Computed values

ZrSeS (space group #10) was studied in rVV10, where its lowest zone-center optical phonon frequency (negative if imaginary) equals 62.86 cm⁻¹. Within PBEsol, AgPN2 (space group I-42d) (at 16 GPa) is found to have a lowest zone-center optical phonon frequency (negative if imaginary) of 101.0 cm⁻¹, a mean electronic dielectric constant ε$_∞$ of 6.171, a polarization-averaged long-wavelength refractive index of 2.484 and an optical birefringence (extraordinary minus ordinary) of -0.081. ScInAl$_2$O$_6$ (space group #164) (P = 8 GPa) was studied in r2SCAN, where its lowest zone-center optical phonon frequency (negative if imaginary) equals 118.1 cm⁻¹. Within PBEsol, NaAl$_2$S$_3$I (space group #8) ((001) biaxial strain, ε = -2.25%) is found to have a lowest zone-center optical phonon frequency (negative if imaginary) of 37.34 cm⁻¹, a mean electronic dielectric constant ε$_∞$ of 4.148 and a polarization-averaged long-wavelength refractive index of 2.037. ordered CuSn$_{0.5}$Ge$_{0.5}$P$_2$ (space group #82) was studied in r2SCAN, where its lowest zone-center optical phonon frequency (negative if imaginary) equals 98.74 cm⁻¹. Within SOGGA, cesium hexafluoroosmate(V) (CsOsF$_6$) (space group #166) (under +3.6% shear between [1-100] and [11-20]) is found to have a lowest zone-center optical phonon frequency (negative if imaginary) of -30.82 cm⁻¹. Within r2SCAN, Sb$_3$AlNAs$_3$ (space group #8) (remark: doubtful: it relaxed to a cell whose proportions differ from the given one's by over 8%) is found to have a lowest zone-center optical phonon frequency (negative if imaginary) of 29.35 cm⁻¹. LiCdAlTe3 (space group Cm) was studied in r2SCAN, where its lowest zone-center optical phonon frequency (negative if imaginary) equals 39.39 cm⁻¹, its mean electronic dielectric constant ε$_∞$ equals 6.180 and its polarization-averaged long-wavelength refractive index equals 2.486.